Q: What does DFT (r2SCAN) give for Ba3Sc2O7 (I4/mmm)?
A: The bulk elastic modulus is 107 GPa.

Task: estimate the r2SCAN+rVV10 result for Ag2S2SnTe (Imm2).
Answer: bulk elastic modulus 52 GPa

Q: What does r2SCAN0 give for FeO48W7Y16 (P1)?
A: The atomic volume is 12.8 Å³/atom.

Q: What does RPBE give for the (20-1) surface of Fe3Ga4 (C2/m)?
A: The DFT (RPBE) adsorption energy for O* is -0.14 eV, the DFT (RPBE) adsorption energy for C* is 2.42 eV and the ΔE_C* − ΔE_O* (RPBE) is 2.556 eV.

Q: What does HSE06 with spin-orbit coupling where it matters, averaged at 300 K, over all directions give for Be3O4Sr (P-62c)?
A: The HSE06 mean hole effective mass mh* is 1.90 mₑ.

Task: estimate the r2SCAN+rVV10 result for neutral Va_S in GeLa5S4 (I4/m) (sulfur-rich environment).
Answer: formation energy E_f 5.46 eV

Task: estimate the DFT (r2SCAN) result for Cu6Se8TiV (311) (F-43m).
Answer: surface energy per unit area 0.53 J/m2

Task: estimate the DFT (r2SCAN) result for neutral Va_O in Ba2Cu2O3 (C2/m).
Answer: M_tot(with vacancy) − M_tot(pristine) 0.00 Bohr magnetons